1. orthorhombic MgBaSe$_{2}$ (space group Cmcm), at the lattice parameters of BaMgS$_{2}$: AM05 calculated smallest direct gap 1.935 eV
2. orthorhombic SnIr$_{3}$Ti$_{3}$Li$_{3}$Si$_{2}$ (space group Imm2): hybrid DFT (HSE06) calculated smallest direct gap 1.925 eV